DFT results

aminated (001) surface of monoclinic HfO2 with 3.8 bridging NH2 and 3.8 bridging OH groups per nm², surface N atom (bonded to H and 2 Hf, and to Hf of the adsorbate; 0.1 Å below the adsorbate-free surface's top heavy atom) beside the adsorbed product of the step N-H* + Hf(NMe2)4 → N-Hf(NMe2)3* + HNMe2, coverage 0.95 per nm² by r²SCAN ΔSCF on r²SCAN+rVV10 geometries (remark: its lab check passed, but had no case like this; the surface is metastable, as it has a lower form; the product may have lower forms) -> E_B(N 1s) (adsorbate-free surface E_vac = 0, calibrated to one experimental line) 400.70 eV
gaseous WCl3(OH), name: trichloro(hydroxo)tungsten by ωB97X-D3(BJ) -> ∠(Cl–W–O)_max 114 degrees
the gas-phase dissociative ionization e⁻ + CFClBr2 → CClBr2⁺ + F + 2 e⁻ by PBE0-D3(BJ)//ωB97X-D3(BJ) -> 0 K thermochemical threshold energy 12.19 eV
H-terminated Ge(001)-(2×1) except at the reaction site, reaction Cl* + H* → HCl(g) (recombinative desorption) at the two atoms of one dimer (Ge-Cl and Si-H), 2.56 nm² cell by HSE06-D3(BJ)//r²SCAN+rVV10 with a ωB97M-V cluster correction (remark: r2SCAN+rVV10 missed its lab check on barriers; the saddle may be that of another motion) -> forward activation energy 2.33 eV, E_b,rev referenced to the adsorbed products 0.02 eV, overall activation energy, largest rise from any state to a later one, with desorption included 2.50 eV
H–Si(111) (one Si–H bond per top-layer atom), Si atom (in C3H9Si; bonded to 3 C, and to Si of the surface) of the adsorbed product of the step Si-H* + SiMe3(NMe2) → Si-SiMe3* + HNMe2, coverage 0.87 per nm² by r²SCAN on r²SCAN+rVV10 geometries (remark: the product may have lower forms) -> ground-state Bader charge of Si 2.27 e, QTAIM charge of Si in the presence of the core hole, including the hole's charge 1.03 e, Bader electrons gained by the adsorbate upon core-hole creation (overestimates the charge transfer) 0.93
isolated slab with 5 metal-atom layers built from bulk ferroelectric Pca21 Hf0.5Zr0.5O2 in the (111) orientation, polar axis c, Hf and Zr in alternate planes, with 1 HF taken up on each face per 45 Å² cell by r²SCAN+rVV10 (remark: not checked against measurements; includes the effect of the field from its faces' net charge) -> slab energy in excess of the bulk crystal and free HF at 0 K, divided by the total area of both surfaces 0.862 J/m2, total energy referenced to the bulk monoclinic (P21/c) crystal and isolated HF molecules at T = 0 K 282.9 meV per cation, total-energy change on adsorption per HF added to the pristine slab (negative if stabilizing) -2.268 eV
gas-phase protolysis Ir(EtCp)(cod) + CH3OH → Ir(CH3O)(cod) + EtCpH, EtCpH: 1-ethylcyclopentadiene, cod: 1,5-cyclooctadiene by ωB97M-V//ωB97X-D3(BJ) (remark: this method missed its lab check on activation energies; the saddle lies below the separated products; part of the path wasn't followed, so the barrier may be higher) -> 298 K activation enthalpy for the singlet channel measured from the separated-reactant asymptote 112.3 kJ mol⁻¹
CCHCCHCC* → CCHCC* + CHC* on Ru(10-15) by r²SCAN+rVV10//rev-vdW-DF2 (remark: the same calculation in rev-vdW-DF2 missed its lab check) -> E_a from the adsorbed reactant 0.97 eV
an extra Co atom in hydrogenated amorphous silicon nitride (SiN:H) with 20% H, charge +1, Fermi level at mid-gap, mean over cells' lowest sites by HSE06 on r²SCAN geometries (remark: not checked against measurements; the glass is a bond-switching model; the glass settled further in some cells) -> insertion energy relative to an isolated Co atom -2.25 eV
α-cristobalite SiO2(101) slab with single (Q3) silanols at a coverage of 4.9 nm⁻², surface O atom (bonded to H, and to Si of the adsorbate; accepting an H bond from O, donating an H bond to O; 0.9 Å above the adsorbate-free surface's top heavy atom) beside reacted SiF2 (turned into F2HOSi (with OH from the slab, on Si)), coverage 0.61 per nm² by r²SCAN+rVV10 (remark: other products may be lower) -> O-H bond distance 0.98 Å, O–Si bond length to the adsorbate 1.62 Å, d(H···O) of the donated H-bond 1.81 Å, accepted H-bond length (H···acceptor, O donor) 1.89 Å
polar orthorhombic (Pca21) Hf0.5Zr0.5O2 with Zn on 3.12% of the cation sites and compensating vacancies on 1.56% of the O sites, (001) film at +2% biaxial strain, one quasi-random Zr16Hf15ZnO63 cell, single domain, axis 1 the long one and 3 along the polarization as counted from fluorite by DFT (LDA) (remark: not checked against measurements) -> d33,f (clamped film, out-of-plane) -5.67 pm/V
a Ge vacancy near the interface of pseudomorphic Si0.5Ge0.5 on Si(001), 4.9 Å into the Si0.5Ge0.5 from interface 1, at a site bonded to 2 Ge + 2 Si by DFT-HSE06 (remark: one site in one model; this method missed its lab check) -> effective correlation energy U for defect charge q = -1 0.15 eV
L10 InMg by DFT-PBEsol (remark: not checked against measurements) -> G/A (ballistic) across (001) 0.884 ×10¹⁵ S/m², G/A (ballistic) across (100) 0.951 ×10¹⁵ S/m², G/A (ballistic) across (110) 1.03 ×10¹⁵ S/m², G/A (ballistic) across (101) 0.937 ×10¹⁵ S/m², G/A (ballistic) across (111) 1.02 ×10¹⁵ S/m², direction-averaged specific Sharvin conductance 0.970 ×10¹⁵ S/m²
the gas-phase protolysis MoCl5 + HN(CH3)2 → Mo(N(CH3)2)Cl4 + HCl by ωB97M-V//ωB97X-D3(BJ) (remark: this method missed its lab check on activation energies) -> ΔH‡ (298 K, doublet path, vs. separated reactants) 15.7 kJ mol⁻¹
reaction AlH(CH3)2* → AlH(CH3)* + CH3* on Al/Ni-terminated NiAl(110) precovered with 8.5 CO per nm², 0.94 nm² cell by harmonic transition-state theory on optB88-vdW//rev-vdW-DF2 (remark: the same calculation in rev-vdW-DF2 missed its lab check on clean surfaces' barriers; the layer rearranges into a higher form than its reference, and a lower one may exist) -> log₁₀(k_−1/s⁻¹), reverse step, per site with θ = 1 for each reacting adsorbate, T = 300 °C 9.9
AlN, O_N, charge -1, atom: O with 3 Al at 1.74 to 1.83 Å, part of the defect by HSE06 ΔSCF on r²SCAN geometries (remark: such values missed their lab check) -> O 1s BE shift referenced to the oxygen-on-nitrogen defect with charge +1 -3.46 eV
SiH4 adsorbate on β-phase Si3N4(0001) with 6.0 Si-H and 6.0 NH nm⁻², coverage 0.67 per nm², intact by CCSD(T)-corrected RPA+rSE//r²SCAN+rVV10 (remark: not checked against measurements) -> adsorption energy E_ads (negative = exothermic) -0.20 eV
amorphous Al2O3 with 7.2 OH per nm², reaction O-[C4H12NSi]* + MoOCl4 → O-MoCl4(O[C4H12NSi])* at a full inhibitor layer of bis(dimethylamino)dimethylsilane (bound by SiMe2(NMe2)2 + H* → SiC4H12N* + C2H7N; 1.8 per nm²), 1.11 nm² cell by rev-vdW-DF2//r²SCAN+rVV10 (remark: not checked against measurements; one patch of a glass that a learned potential made; the slab has a lower form) -> energy change of reaction from isolated reactants to adsorbed products -0.69 eV
fluorinated m-ZrO2(-111) (18.0 F/nm²) with adsorbed NH2, coverage 0.75 per nm², intact by ωB97M-V//r²SCAN+rVV10 (remark: not checked against measurements; the surface is metastable, as it has a lower form) -> adsorption energy E_ads (negative = exothermic) -1.11 eV
bare Cu(111) surface, (2,4-dimethylpentadienyl)(ethylcyclopentadienyl)ruthenium adsorbed, 0.88 nm² cell by optB88-vdW//r²SCAN+rVV10 (remark: not checked against measurements; crowded by its periodic images) -> molecular adsorption energy (negative if bound) -1.16 eV
dissociation of adsorbed cyclo[C(CH2CH3)(SiI3)CHCHCHCH] into cyclo[C(CH2CH3)(SiI2)CHCHCHCH]* and I* on Ni/Si-terminated NiSi(111) by rev-vdW-DF2 (remark: not checked against measurements) -> energy change of the surface reaction, each species adsorbed on its own -1.84 eV
ZnInGaO4 (R3m), Ir on Zn's site by DFT-HSE06 (remark: spin-orbit coupling matters here, and is left out; less sure for a partly filled d or f shell; the host's gap may be too narrow) -> charge-state transition level (+2/+3) referenced to the VBM 1.37 eV, charge-state transition level (+2/+3) under the CBM 1.67 eV, charge-state transition level (+1/+2) referenced to the VBM 1.96 eV, charge-state transition level (+1/+2) under the CBM 1.08 eV
gaseous ZnEt(OSiMe3)⁻, doublet, anion of: ethyl(trimethylsiloxo)zinc by ωB97X-D3(BJ) (remark: the ion is at best metastable) -> Zn partial atomic charge (Hirshfeld) 0.06 e, ethyl group Hirshfeld charge q(Et) -0.41 e, Hirshfeld charge on the trimethylsiloxo ligand -0.65 e, unpaired spin population on zinc from Hirshfeld analysis 0.72, ethyl group Hirshfeld spin population 0.16, Hirshfeld spin population on the trimethylsiloxo ligand 0.12
gas-phase reaction Cu(mmp)2 → Cu(mmp) + mmp, mmp: 1-methoxy-2-methyl-2-propoxo by a collision-limit estimate on r²SCAN-D4//PBE0-D3(BJ) (remark: not checked against measurements) -> upper-bound log10 k(p→∞) at 200 °C, with k in s⁻¹ -16.2, upper-bound log10 k(p→∞) at 300 °C, with k in s⁻¹ -9.6, upper-bound log10 k(p→∞) at 400 °C, with k in s⁻¹ -5.0
GaAs (F-43m), perfect screw dislocation, Burgers vector 1/2⟨110⟩, line along ⟨110⟩, core structure: glide set, reconstructed with a double period, dipole array with cores 20 Å apart by HSE06 on r²SCAN geometries (remark: this method missed its lab check) -> highest occupied electronic state referenced to the bulk valence band edge (bulk E_g = 1.36 eV) 0.16 eV, E_LUMO − E_VBM(bulk) (bulk E_g = 1.36 eV) 1.16 eV
ZnO:Sb (P6₃mc) with [Sb] = 5.9×10²⁰ cm⁻³ (1.39% of Zn sites), periodic array of neutral dopants, at the undoped r2SCAN lattice, site symmetry 3m, no spin-orbit coupling by DFT-r2SCAN (remark: not checked against measurements; another form is close in energy, and other methods may prefer it) -> dopant-induced VB edge shift (host-core reference) -0.008 eV, spectral weight retained by the valence band edge 96 %, Sb contribution to the valence band maximum 0.0 %, E_C(doped) − E_C(undoped) with the host cores aligned 0.319 eV, conduction-band-edge spectral weight after doping 67 %, CBM weight on Sb 10 %
fourth transition state in the aqueous cleavage of the Si-O bond of SiF3-OSiF3 (a cluster model of SiO2) by HF with H3O⁺, 3 further explicit waters, etchant at 1 mol/L, its parts already together, associative path; at this point: Si-O breaks by B3LYP-D4/C-PCM -> Si–O distance to the leaving group 3.274 Å, absolute value of the imaginary frequency 40 1/cm
BaF2 (111) surface, reaction Ba* + 2 F* → Ba vacancy + BaF2(g) at a top Ba atom (originally bonded to 7 F), 1.48 nm² cell by r²SCAN+rVV10 (remark: not checked against measurements) -> E_des of the etch product 5.99 eV
Ge(111) surface covered with adsorbed hydrogen, neutral Sb atom on Ge's site, 1.25 nm² cell by HSE06-D3(BJ)//r²SCAN+rVV10 (remark: r2SCAN+rVV10 missed its lab check) -> segregation energy from the eighth atomic layer to the top atomic layer (negative if favourable) 0.34 eV, segregation energy from the eighth atomic layer to the second atomic layer (negative if favourable) 0.14 eV, segregation energy from the eighth atomic layer to the third atomic layer (negative if favourable) 0.07 eV, segregation energy from the eighth atomic layer to the fourth atomic layer (negative if favourable) 0.04 eV, segregation energy from the eighth atomic layer to the top atomic layer, with that site's H gone to the gas as ½ H2 (negative if favourable) -1.31 eV
Zn and Zr co-doped wurtzite AlN (8.33% and 8.33% of cation sites, respectively), stress-free, one quasi-random Al40Zn4Zr4N48 cell, uniform polarization reversal through the layered hexagonal structure by r²SCAN+rVV10 (remark: not checked against measurements) -> polarisation switching barrier 189.9 meV per formula unit, relative energy of the reversed state (initial state = 0, dopants not redistributed) 0.9 meV per formula unit, P_sp (half the switching charge along c) 125.0 μC cm⁻²
Mg/O co-substituted wurtzite Al0.75Sc0.25N (2.08% of cation sites Mg, 2.08% of anion sites O), stress-free, one quasi-random Al35Sc12MgN47O cell, uniform polarization reversal through the layered hexagonal structure by r²SCAN+rVV10 (remark: this method missed its lab check; real films switch at far lower fields) -> intrinsic coercive field from the maximum slope of the switching path, forward 17.0 MV/cm, ideal coercive field from the steepest point of the switching energy profile, backward 16.6 MV/cm
amorphous Ga-Zn-O with Ga:Zn = 1:2, 11 O atoms (those within 4 Å of the defect) at an O vacancy (charge 0; the missing O was bonded to 2 Ga and 1 Zn; nearest metals Ga at 1.5 Å, Ga at 1.6 Å, Zn at 2.0 Å, Zn at 2.7 Å and Zn at 3.6 Å) by DFT-r2SCAN (remark: not checked against measurements; a learned potential made the glass) -> mean initial-state ΔE_B(O 1s) relative to the same atoms with no defect 0.03 eV